Simulation summary

r2SCAN gives KLa₄SiTe₄ [R-3m, No. 166] a shear modulus of elasticity of 23 GPa and a Young's modulus of 58 GPa.
r2SCAN+rVV10 predicts that In₈As₆Te₃ [P31m, No. 157] has a shear modulus of elasticity of 21 GPa and a Young's modulus of 53 GPa.
r2SCAN gives Ti₃TaN₄ [R-3m, No. 166] a shear modulus of elasticity of 184 GPa and a Young's modulus of 459 GPa.
r2SCAN predicts that CuAmO₂ [R-3m, No. 166] has a shear modulus of elasticity of 29 GPa and a Young's modulus of 79 GPa.
r2SCAN+U gives Mn2GeO6 [P42/mnm] a shear modulus of elasticity of 135 GPa and a Young's modulus of 343 GPa.
r2SCAN gives TiPt₂Cd [P4/mmm, No. 123] a shear modulus of elasticity of 65 GPa and a Young's modulus of 174 GPa.
r2SCAN+U predicts that KNi₂AlO₆ [P-31m, No. 162] has a shear modulus of elasticity of 36 GPa and a Young's modulus of 93 GPa.
r2SCAN predicts that Sc2Ta4Al7 [R-3m] has a shear modulus of elasticity of 97 GPa and a Young's modulus of 235 GPa.